DFT results

Formula	System	Functional	Remark	NQCC C_Q for ¹⁷O [MHz]	EFG asymmetry parameter η
low-density a-InGaZnO$_{4}$ (ρ = 4.75 g/cm³)	O atom (bonded to 1 In and 3 Zn at 1.98 to 2.07 Å), defect-free, quenched sample 5	r2SCAN	such values missed their lab check; a learned potential made the glass	2.96	0.34